gas-phase reaction Te(iBu)2 → Te(iBu) + iBu by PBE0-D3(BJ) → d(Te-C) to the leaving ligand in the reactant 2.157 Å, cumulative Wiberg-Mayer bond order of the leaving ligand to the remaining fragment 0.97, relaxed bond force constant k_relaxed for the bond that dissociates 201 N/m, net Bader charge on the leaving group in the reactant -0.19 e, electronic dissociation energy to frozen fragments 279 kJ mol⁻¹
the gas-phase reaction Te(iBu)Cl → TeCl + iBu by PBE0-D3(BJ) → d(Te-C) to the leaving ligand in the reactant 2.139 Å, cumulative Wiberg-Mayer bond order of the leaving ligand to the remaining fragment 0.97, relaxed bond force constant k_relaxed for the bond that dissociates 204 N/m, net Bader charge on the leaving group in the reactant -0.14 e, electronic dissociation energy to frozen fragments 279 kJ mol⁻¹